Calculated properties

With DFT-r2SCAN, we obtain for Sr2CuAu3Zn4 (space group P-4m2) an ε<sub>2</sub>^inter(3 eV) of 4.6 and an ε<sub>2</sub>^inter(5 eV) of 4.7. Calculations on Mg<sub>5</sub>CuAu<sub>4</sub> (space group P4/mmm) with DFT-r2SCAN yield an ε<sub>2</sub>^inter(0.5 eV) of 34, an ε<sub>2</sub>^inter(0.75 eV) of 20, an ε<sub>2</sub>^inter(1 eV) of 21, an ε<sub>2</sub>^inter(1.25 eV) of 27, an ε<sub>2</sub>^inter(1.5 eV) of 32 and an ε<sub>2</sub>^inter(2 eV) of 12. With DFT-r2SCAN, we obtain for CrCoPt2 (space group I4/mmm) an ε<sub>2</sub>^inter(3 eV) of 16 and an ε<sub>2</sub>^inter(5 eV) of 7.5. Calculations on BaY<sub>5</sub>Zn<sub>6</sub> (space group Cmmm) with DFT-r2SCAN yield an ε<sub>2</sub>^inter(3 eV) of 13 and an ε<sub>2</sub>^inter(5 eV) of 4.6. With DFT-r2SCAN, we obtain for Sc<sub>2</sub>MgPd<sub>4</sub>Al (space group P4/mmm) an ε<sub>2</sub>^inter(3 eV) of 7.6 and an ε<sub>2</sub>^inter(5 eV) of 8.5. Calculations on ZrMn<sub>2</sub>C<sub>2</sub> (space group P-3m1) with DFT-r2SCAN yield an ε<sub>2</sub>^inter(3 eV) of 11 and an ε<sub>2</sub>^inter(5 eV) of 15. With DFT-r2SCAN, we obtain for Ca<sub>2</sub>Pt<sub>2</sub>In<sub>3</sub>Ge (space group Cm) an ε<sub>2</sub>^inter(3 eV) of 12 and an ε<sub>2</sub>^inter(5 eV) of 6.2. With DFT-r2SCAN, we obtain for BaNiIrSi<sub>2</sub> (space group I-4m2) an ε<sub>2</sub>^inter(3 eV) of 9.2 and an ε<sub>2</sub>^inter(5 eV) of 6.1. With DFT-r2SCAN, we obtain for TiMoAs<sub>2</sub> (space group P-3m1) an ε<sub>2</sub>^inter(3 eV) of 14 and an ε<sub>2</sub>^inter(5 eV) of 12. With DFT-r2SCAN, we obtain for YIr<sub>4</sub>Zn<sub>8</sub> (space group I4/mmm) an ε<sub>2</sub>^inter(3 eV) of 12 and an ε<sub>2</sub>^inter(5 eV) of 7.5. With DFT-r2SCAN, we obtain for Sc<sub>2</sub>Cu<sub>4</sub>As<sub>5</sub> (space group I4/mmm) an ε<sub>2</sub>^inter(3 eV) of 13 and an ε<sub>2</sub>^inter(5 eV) of 9.4. Calculations on Zr<sub>2</sub>Zn<sub>16</sub>In (space group R3m) with DFT-r2SCAN yield an ε<sub>2</sub>^inter(0.5 eV) of 47, an ε<sub>2</sub>^inter(0.75 eV) of 42, an ε<sub>2</sub>^inter(1 eV) of 32, an ε<sub>2</sub>^inter(1.25 eV) of 29, an ε<sub>2</sub>^inter(1.5 eV) of 29 and an ε<sub>2</sub>^inter(2 eV) of 31.